DFT results

Calculations on Cs on Ba's site in Ba2MgH6 (space group R-3m) with r2SCAN+rVV10, against HSE06's band edges yield a donor CTL below the CB minimum of 2.19 eV, an acceptor transition level relative to the valence band maximum of 1.71 eV and a distance of the deepest charge transition level from the closer band edge of 1.71 eV.
When Pb5O8 (phase not stated) is measured, the density is 9.514 g/cm³ (tetragonal). With r²SCAN, we obtain for Pb5O8 (space group C2/m) a ρ_calc of 8.80 g/cm3 and a cohesive energy of 3.88 eV atom⁻¹.
Calculations on FeWN2 (space group P-6m2) with r²SCAN yield a ρ_calc of 11.32 g/cm3, a ΔE vs. competing phases of -33 meV per atom, a cohesive energy of 5.98 eV atom⁻¹ and an electronic density of states at the Fermi level N(E_F) of 0.09 per eV per atom.
With r²SCAN, we obtain for a (10-11)-oriented ordered K1.5Na0.5Sn2O3 surface (space group R3, #146) (remark: may be polar) a γ_surf of 0.54 J m-2.
With GGA-PBEsol, we obtain for Ti7Ta2Sn2C6As2 (space group P2/m) an atomic volume of 13.4 A^3/atom.
With r²SCAN, we obtain for LuY4Co4Al3 (space group Cmcm, #63) a ΔE_f of -0.29 eV atom⁻¹.
With GGA-PBEsol, we obtain for Hf11Nb5N16 (space group I4mm, #107) a bulk modulus K of 292 GPa.
With r²SCAN, we obtain for Y4O5Te (space group P-3m1, #164) a ΔE_f of -3.46 eV atom⁻¹.
With r²SCAN, we obtain for BaScHf2N4 (space group R-3m, #166) a ρ_calc of 9.18 g/cm3, a ΔE vs. competing phases of 51 meV per atom, a cohesive energy of 6.53 eV atom⁻¹ and an electronic density of states at the Fermi level N(E_F) of 0.18 per eV per atom.
With r²SCAN, we obtain for Ru3Sb (space group P63/mmc, #194) a total magnetic moment per atom of 0.37 μB per atom.
With r2SCAN+rVV10, we obtain for the (112) surface of Sr2MgWO6 (space group I4/m) (remark: perhaps lowered by a distortion) a γ_surf of 1.43 J m-2.
With r2SCAN+rVV10, we obtain for a (100)-oriented Zn19SnTe20 surface (space group I-4, #82) a γ_surf of 0.62 J m-2.